GaN(0001) with θ(OH) = 0.75 and θ(H2O) = 0.25 per top-layer Ga atom, surface cell area 1.05 nm² by r2SCAN+rVV10 (remark: the polar slab has an unscreened field; the slab has a lower form) => highest occupied state of the slab referenced to the vacuum level -6.60 eV, vacuum-referenced conduction band minimum (CBM) of the slab -3.56 eV
a-Ga2O3, Ga atom (bonded to 5 O; 3.81 Å from the defect) at an O vacancy holding one H (charge -1; as H on metal; the missing O was bonded to 3 Ga; nearest metals Ga at 1.7 Å, Ga at 1.9 Å, Ga at 2.3 Å, Ga at 3.4 Å and Ga at 3.6 Å) by LAK on r2SCAN geometries (remark: such values missed their lab check; a learned potential made the glass; metals trap two of the electrons, and in HSE06 such forms are almost never as stable as charge +1) => nuclear quadrupole coupling constant C_Q of ⁷¹Ga 12.4 MHz
reaction Mo(CH2CHCH2)Cp(CO)2* → MoCp(CO)2* + CH2CHCH2* on Mo(110) precovered with 4.6 H per nm², supercell area of 1.75 nm² by r2SCAN+rVV10//rev-vdW-DF2 (remark: the same calculation in rev-vdW-DF2 missed its lab check on clean surfaces' barriers; only an estimate, as no saddle converged) => apparent activation energy relative to the gas-phase reactant -5.58 eV
CH3NH2* → CH3NH* + H* on Al/Rh-terminated RhAl(110) by r2SCAN+rVV10//rev-vdW-DF2 (remark: not checked against measurements) => reaction energy relative to isolated adsorbed species, without coadsorbate interactions -0.17 eV
non-crystalline In–Ga–Zn oxide with [In]:[Ga]:[Zn] = 4:2:3, O atom (bonded to 1 In, 1 Ga and 2 Zn; 3.92 Å from the defect) at interstitial H (charge -1; as H on metal; nearest metals In at 1.9 Å, Ga at 2.0 Å, Ga at 2.1 Å, Ga at 2.8 Å and Zn at 3.4 Å) by HSE06 on r2SCAN geometries (remark: such values missed their lab check; a learned potential made the glass; usually not the lowest form at this charge) => nuclear quadrupole coupling constant C_Q of ¹⁷O -2.03 MHz
Mo native oxide, modeled as a-MoO3 with 4.1 OH/nm², inhibitor layer of butylphosphonic acid (bound by BuPO3H2 + OH* → PC4H10O3* + H2O), 1.46 nm² supercell, coverage of 0.7 molecules/nm² by r2SCAN+rVV10 (remark: one patch of a glass that a learned potential made; sensitive to the site; some protons have moved) => highest occupied state of the slab referenced to the vacuum level -7.58 eV, vacuum-referenced conduction band minimum (CBM) of the slab -5.21 eV
clean (0001) surface of ruthenium, reaction HfCp(NMe2)3 → Hf(C5H5)(NMe2)2* + NMe2* (HfCp(NMe2)3 = (cyclopentadienyl)tris(dimethylamido)hafnium) at a full inhibitor layer of butanal (bound by butanal → C4H7O* + ½ H2; 3.8 per nm²), surface cell area 1.57 nm² by rev-vdW-DF2//r2SCAN+rVV10 (remark: not checked against measurements) => ΔEr for forming the adsorbed products from the non-interacting reactants 1.26 eV
MgAl2O4 spinel, B_i defect by r2SCAN with HSE06 band edges (remark: a lower state may be missing; an unsure finite-size correction; the host's gap may be too narrow) => E(+3/+1) - E_VBM 4.45 eV, E_CBM - E(+3/+1) 2.73 eV
process AlCl(OH)(g) + e⁻ → Al(OH)(g) + Cl⁺(g) + 2e⁻ by CCSD(T)//ωB97X-D3(BJ) (remark: not checked against measurements) => 0 K thermochemical limit for the reaction 15.85 eV
CoSi2 (Fm-3m), Ga_i defect by RPBE (remark: not checked against measurements) => formation energy relative to the most stable Ga site in the extreme Co-rich limit, where a native defect has zero formation energy 2.09 eV, formation energy relative to the most stable Ga site in the extreme Si-rich limit, where a native defect has zero formation energy 1.84 eV, ΔEf relative to the most stable Ga site (midpoint chemical potentials) 1.86 eV
gas-phase reaction SiF3(NMe2) → SiF3 + NMe2 by r2SCAN-D4//PBE0-D3(BJ) (remark: not checked against measurements) => bond dissociation enthalpy, ΔH_298 406.6 kJ mol⁻¹
interstitial H in the Si4O5N2/Si(001) interface region, 0.9 Å into the Si from interface 2, bonded to 1 N at charge +1, bonded to 1 Si at charge -1 by r²SCAN (remark: one site in one model; a metastable level in HSE06; its depth differs with its charge; the same calculation in HSE06 missed its lab check) => Et − Ev (0/-1), Si 0.51 eV
a-HfO2 with a surface OH coverage of 6.7 per nm², reaction O-H* + Hf(MeCp)2Me(OMe) → O-Hf(MeCp)2(OMe)* + CH4 (Hf(MeCp)2Me(OMe) = methoxo(methyl)bis(methylcyclopentadienyl)hafnium) at a full inhibitor layer of (dimethylamino)trimethylsilane (bound by SiMe3(NMe2) + H* → SiC3H9* + C2H7N; 2.5 per nm²), less one molecule per cell,, at a gas pressure of 10 Pa, in a 1.19 nm² simulation cell by transition-state theory on optB88-vdW//r2SCAN+rVV10 (remark: not checked against measurements; a spectator ligand has slipped on or left its metal; an unconfirmed saddle; one patch of a glass that a learned potential made; with estimated vibrations) => Arrhenius Ea of the reaction from the adsorbed state at 250 °C 1.42 eV, log10(k/s⁻¹) from the adsorbed state at 250 °C -3.2, base-10 logarithm of the reverse rate coefficient in s⁻¹ at 250 °C -4.2, lg of the reactive collision probability at the surface at 250 °C -9.4
(3 1 0)-oriented CuAl2 surface (I4/mcm), outer planes as cut: Cu2/Al/Al/Al at depths of 0.0/0.3/0.4/1.6 Å, axes: 6.0 × 6.0 × 4.9 Å by rev-vdW-DF2 (remark: not checked against measurements) => work function 4.37 eV
alpha-quartz SiO2 (P3221), C_Si–Hf_Si pair, charge 0, C1 symmetry, local vibrational mode: the 4th highest of 5, in a phonon gap by r²SCAN (remark: its lab check passed, but had no case like this; the structure may be metastable in r2SCAN) => harmonic frequency ω 933 cm⁻¹, harmonic vibrational wavenumber after ¹²C → ¹³C isotopic substitution of the defect's C 919 cm⁻¹
Si–O cleavage reaction Si(CH3)3–OSiH3 + HF + H3PO4 in water (cluster model of low-k OSG), 3 additional explicit water molecules, 1 M preassociated etchant, direct pathway without adduct formation by ωB97M-V/SMD//B3LYP-D4 (remark: this method missed its lab check) => Gibbs free energy of the reactant complex relative to the separated reactants at 25 °C 24.4 kJ mol⁻¹, G(TS) − G(separated reactants) for Si–F bond making, Si–O bond breaking and 4 H transfers at 25 °C 99.6 kJ mol⁻¹, Gibbs free energy of the product complex relative to the separated reactants at 25 °C 20.8 kJ mol⁻¹